First-principles data

When C15b MgCu4Sn (-1.5% uniaxial deformation along [001]) is calculated with DFT-r2SCAN, the D(E) averaged from about 0.2 eV below to about 0.2 eV above EF is 0.140 states/eV per atom, the E_strained − E_unstrained is 1.484 meV per atom and the uniaxial stress (+ tensile, − compressive) is -2.125 GPa.
When Nb3W2Mo3 (space group Immm) is calculated with DFT-PBEsol, the D(E) averaged from about 0.2 eV below to about 0.2 eV above EF is 0.461 states/eV per atom.
We ran DFT-PBEsol on HfZr5GaSb2 (space group Amm2) (-3% biaxial strain in the (001) plane) and found that its D(E) averaged from about 0.2 eV below to about 0.2 eV above EF is 0.340 states/eV per atom, its E_strained − E_unstrained is 26.66 meV per atom and its average in-plane stress (tensile positive) is -6.852 GPa.
We ran r2SCAN+D3(BJ) on TiTe2 (space group P63/mmc) and found that its D(E) averaged from about 0.2 eV below to about 0.2 eV above EF is 0.353 states/eV per atom.